DFT results

the gas-phase dissociative electron attachment e⁻ + OsCp → Os⁻ + Cp by PBE0-D3(BJ)//ωB97X-D3(BJ) (remark: not checked against measurements; a structure keeps a stray imaginary mode) → thermochemical threshold Eth(0 K) 2.45 eV
bare TiN(100), reaction [C4H9S]* + Mo(NtBu)2(NMe2)2 → NMe2* + [C4H9S]Mo(NtBu)2(NMe2) (Mo(NtBu)2(NMe2)2 = bis(tert-butylimido)bis(dimethylamido)molybdenum) at a full inhibitor layer of butanethiol (bound by BuSH → C4H9S* + ½ H2; 5.6 per nm²), 1.78 nm² cell, gas at 10 Pa by transition-state theory on rev-vdW-DF2//r2SCAN+rVV10 (remark: not checked against measurements; from a constrained structure, not a true saddle; the final products' energy is unknown; the reference layer relaxed to a lower form; with estimated vibrations) → log10 of the net turnover frequency in s⁻¹ at 150 °C, neglecting competing reactions -105.5, log10 of the net turnover frequency in s⁻¹ at 250 °C, neglecting competing reactions -86.8, log10 of the net turnover frequency in s⁻¹ at 350 °C, neglecting competing reactions -74.0